{"formula": "Ba3SrNb2O9", "sg": "P63/mmc", "case": "+1% biaxial strain in the (0001) plane", "xc": "PBE0@PBE", "calculated band gap E_g [eV]": 5.98}